First-principles data

| formula | system | method | remark | result |
|---|---|---|---|---|
| methylated a-SiO2 (SiOCH model) with 2.8 Si-CH3 and 1.4 OH per nm² | reaction PhCOOH → C7H5O2* + H* (by O-H scission, opening one of the surface's Si-O bonds; PhCOOH = benzoic acid), 1.45 nm² cell | r2SCAN+rVV10 | one patch of a glass that a learned potential made; the slab may have a lower form | r(H–O) for the bond formed, product structure 0.99 Å; r(O–Si) for the bond formed, product structure 1.69 Å |
| hydroxylated ZrO2(-111) in the monoclinic phase, with 4.5 bridging OH/nm² | reaction O-H* + MoO2Cl2 → O-MoOCl2(OH)*, 1.33 nm² cell | r2SCAN+rVV10 | - | r(H–O) for the bond formed, product structure 0.97 Å; r(Mo–O) for the bond formed, product structure 1.77 Å |
| amorphous WO3 with 4.1 OH per nm² (a model of tungsten's native oxide) | reaction EtOH → OEt* + H* (by O-H scission; EtOH = ethanol), 1.46 nm² cell | r2SCAN+rVV10 | one patch of a glass that a learned potential made | r(H–O) for the bond formed, product structure 0.98 Å; r(O–W) for the bond formed, product structure 1.85 Å |
| amorphous Al2O3 at a coverage of 7.2 OH/nm² after conversion of one O-H* site to O-Ru(EtCp)* by Ru(EtCp)₂ with release of EtCpH | reaction Ru(EtCp)* + H2 → RuH(EtCp)* + H* (with that H on an atom that held the fragment), 1.11 nm² cell | r2SCAN+rVV10 | one patch of a glass that a learned potential made; the slab has a lower form | r(H–O) for the bond formed, product structure 0.97 Å; r(Ru–H) for the bond formed, product structure 1.67 Å |